crystal, symmetry, functional, E_f [eV per atom]
In3Na5O4, I4/mmm, PBE+D4, -0.91